Computed values

We ran CCSD(T)//ωB97X-D3(BJ) on the gas-phase dissociation Me2S2 → CH3SSCH2 + H (parent molecule: dimethyl disulfide) (remark: not checked against measurements) and found that its D_0 is 4.05 eV.

We ran rev-vdW-DF2 on a single F_Co defect in the first atomic layer of CoSi₂(110) (Co/Si termination) (F moves off-site on relaxation) (remark: this method missed its lab check on pure metals) and found that its substitutional defect formation energy E_f (F source: gaseous HF − ½ H₂, Co sink: ferromagnetic solid Co) is -0.08 eV and its seg. energy (ref. like site at depth 3.8 Å, negative favors this site) is -2.48 eV.

We ran r2SCAN+rVV10//rev-vdW-DF2 on the overall reaction Rh(CH₂CHCH₂)₃ (g) + 9 NH₃ (g) → Rh (s) + 9 HCN (g) + 33/2 H₂ (g) (remark: this method missed its lab check, putting depositions too far uphill) and found that its ΔE_rxn (electronic) is 20.78 eV, its Gibbs free energy change at 200 °C for gaseous reactants and products each at 1 bar is 7.33 eV, its Gibbs free energy change at 300 °C for gaseous reactants and products each at 1 bar is 5.29 eV and its Gibbs free energy change at 400 °C for gaseous reactants and products each at 1 bar is 3.22 eV.

We ran HSE06 on CO on Se's site in free-standing monolayer 2H-MoSe2 (remark: not checked against measurements) and found that its formation energy when neutral (from graphite, O2 gas and solid Se) is 1.19 eV.

We ran RPBE on Br₂ on O-precovered Ru(0001) (quarter monolayer, hcp hollows, 2×2 periodicity) (coverage 0.99 per nm², reacted: split into 2 × Br (on Ru), 1 Br-Br bond opened) and found that its shortest Br_ads–Ru_surf bond distance is 2.62 Å.

We ran rev-vdW-DF2//r2SCAN+rVV10 on the etch step *In + *OH + HF(g) + NH3(g) → *In-F + H2O(g) + NH3(g) (HF turning OH into H2O, with NH3 as the proton's relay, with its F going to In) on amorphous InGaZnO₄ surface with 6.9 OH nm⁻² (simulation cell with a 1.16 nm² cross-section parallel to the surface) (remark: not checked against measurements; one patch of a glass that a learned potential made; the surface is metastable, as it has a lower form) and found that its E_coads of both molecules before reaction (negative if bound) is -1.54 eV, its best-site net reaction energy including product desorption, relative to the separated reactants is -0.48 eV and its reaction energy to the adsorbed products, referenced to the separated reactants, excluding desorption is -1.58 eV.

We ran ωB97M-V/SMD//B3LYP-D4 on Ge–Si hydrolysis (cluster: Ge(GeH₃)(SiH₃)(OH)-SiH₃, model for: SiGe, reagent and solvent: water) (microsolvated by 3 additional waters, in pure water, direct adduct-free channel) (remark: this method missed its lab check; ωB97M-V's barriers for Ge and SiGe are far above those from measured etch rates) and found that its gas-phase electronic energy component of the Gibbs free energy of activation at 25 °C is 144.6 kJ/mol, its continuum solvation correction ΔΔG_solv to the free-energy barrier at 25 °C is -21.8 kJ/mol, its vibrational zero-point term in the activation Gibbs energy at T = 25 °C is -2.1 kJ/mol, its thermal enthalpy contribution to ΔG‡ at 25 °C is -0.2 kJ/mol and its -TΔS term in the Gibbs free energy barrier at 25 °C is 45.4 kJ/mol.

When Ag replacing Ti in rutile TiO₂ (μ_tot(q = 0) = 1 μB, μ_tot(q = -1) = 0 μB, q = 0 in a metastable atomic configuration) is calculated with DD-r2SCAN (remark: the spin is unsure; depends on the cell's size; such values missed their lab check), the vertical PL energy, conduction band electron captured by the defect at q = 0 is 1.79 eV and the E_opt (vertical), electron photoionization to the conduction band from charge -1 is 3.38 eV.

When a vacancy of S beside a vacancy of S in the same plane in free-standing monolayer MoSSe (Janus 2H) is calculated with rev-vdW-DF2 (remark: the same atoms are lower as another defect; such values missed their lab check), the trap level Et − Ev (1+/0) is -0.14 eV, the trap depth Ec − Et (1+/0) is 1.75 eV, the ε(+1/0) vs. vacuum is -6.00 eV, the trap level Et − Ev (0/1-) is 1.45 eV, the trap depth Ec − Et (0/1-) is 0.16 eV and the ε(0/-1) vs. vacuum is -4.41 eV.

When a Ga atom (bonded to 4 O at 1.81 to 1.87 Å) in a-InGaO (In:Ga = 1:5) (pristine structure from quench run 1) is calculated with HSE06 on r2SCAN geometries (remark: such values missed their lab check; a learned potential made the glass), the C_Q (e²qQ/h) of ⁷¹Ga is -15.4 MHz.

When a surface O atom (bonded to 2 H and Al; donating an H bond to O; level with the adsorbate-free surface's top heavy atom) beside reacted HCOOH (split into CHO2 (on Al) and H (on O)) on amorphous Al2O3 with 7.2 OH per nm² (coverage 0.90 per nm²) is calculated with HSE06 ΔSCF on r2SCAN+rVV10 geometries (remark: one small patch, and a learned potential made the glass; the surface is metastable, as it has a lower form; other products may be lower), the BE(O 1s) relative to E_vac of the surface prior to adsorption (single-line experimental calibration) is 539.62 eV and the O 1s binding energy shift relative to the substrate peak is 3.63 eV.

When the reaction N-H* + Hf(MeCp)2Me(OMe) → N-Hf(MeCp)2(OMe)* + CH4 (first ligand exchange) on β-Si3N4(0001) with 6.0 NH2 and 6.0 NH per nm² (1.50 nm² cell) is calculated with transition-state theory on HSE06-D3(BJ)//r2SCAN+rVV10 (remark: r2SCAN+rVV10 missed its lab check on barriers), the common logarithm of the rate constant in s⁻¹ for the adsorbed reactant to cross the barrier at 100 °C is -6.9, the common logarithm of the rate constant in s⁻¹ for the adsorbed reactant to cross the barrier at 200 °C is -2.8, the common logarithm of the rate constant in s⁻¹ for the adsorbed reactant to cross the barrier at 300 °C is -0.1 and the common logarithm of the rate constant in s⁻¹ for the adsorbed reactant to cross the barrier at 400 °C is 1.7.